Simulation summary

Calculations on Cs2CuBr4 (P4/mmm) with r²SCAN+rVV10 yield an electron effective mass in the ab plane of 26 m₀.
With r²SCAN+U+rVV10, we obtain for Tl2AgVCl6 (C2/m) a net spin moment of 0.00 Bohr magnetons per atom.
Calculations on Sb6O7(SO4)2 (Ccc2) with r2SCAN yield an incompressibility of 41 GPa.
Calculations on CaNb2Ru3 (P4/mmm) with r2SCAN yield an interband part of Im ε(ω) at a photon energy of 0.5 eV of 52, an interband part of Im ε(ω) at a photon energy of 0.75 eV of 45, an interband part of Im ε(ω) at a photon energy of 1 eV of 43, an interband part of Im ε(ω) at a photon energy of 1.25 eV of 36, an interband part of Im ε(ω) at a photon energy of 1.5 eV of 36 and an interband part of Im ε(ω) at a photon energy of 2 eV of 28.
Calculations on MgFe5 (F-43m) with r2SCAN yield a ħω_p (intraband, unscreened) of 4.90 eV, a first (lowest) plasmon energy of 13.02 eV, a LSPR quality factor −ε′/ε″ (λ = 633 nm) of 0.09, a total solar absorptance of an opaque surface of 36 %, a visible light transmittance of a 10 nm film of 23 % and an average interband ε₂ between 800 and 2500 nm of 36.
With r2SCAN, we obtain for TiNbPtAl (Pmmm) a density of electronic states at ε_F of 0.64 per eV per atom.
Calculations on TlAgMgF6 (P42nm) with r2SCAN yield an energy above the ground-state hull of 47 meV atom⁻¹, a cohesion energy of 3.72 eV atom⁻¹, a crystallographic density D_x of 5.75 g/cm^3 and a SOC-corrected formation energy of -2.379 eV atom⁻¹.
Calculations on YCoRuSi2 (I-4m2) with r2SCAN yield a ħω_p of 4.69 eV, a root mean square (RMS) electron velocity on the Fermi surface of 5.96 ×10⁵ m/s, an electrical resistivity times electron MFP of 13.6 ×10⁻¹⁶ Ω m², a min. plasma freq. of 4.00 eV, a max. plasma freq. of 5.83 eV and a ρλ product along the best axis of 9.01 ×10⁻¹⁶ Ω m².